DFT results

We ran r2SCAN on r2SCAN+rVV10 geometries on a Co atom (in C12H10Co2O6; bonded to 6 C) of reacted dicobalt hexacarbonyl tert-butylacetylene (rearranged) on pristine AlN (101̄0) facet (adsorption density 0.59 nm⁻²) (remark: other products may be lower) and found that its ground-state q_Bader(Co) is 0.67 e. We ran DFT-r2SCAN on an excess Co atom in non-crystalline HfAl₂O₅ (charge state 0, averaged over cells) (remark: a learned potential made the glass) and found that its Bader net charge qB of Co at the initial site of the migration path is 0.36 e, its total magnetization at the starting point of the migration path is 1 μB, its NN distance of Co (initial state, IS, of the migration path) is 1.98 angstrom and its E_strain of the glass (initial state of migration) is 0.58 eV. When a surface Co atom (bonded to 9 Co, and to Sn of the adsorbate; level with the adsorbate-free surface's top heavy atom; one of 2 alike) beside reacted SnCl4 (split into Sn (on Co) and 4 × Cl (on Co)) on clean Co(0001) surface (adsorption density 1.19 nm⁻²) is calculated with r2SCAN on r2SCAN+rVV10 geometries (remark: other products may be lower), the ground-state q_Bader(Co) is -0.14 e, the Q_Bader of Co (final state, incl. core-hole charge) is -0.22 e, the ground-state spin moment on the cobalt atom is 1.71 μB and the Co atomic spin moment (core-hole state) is 0.41 μB.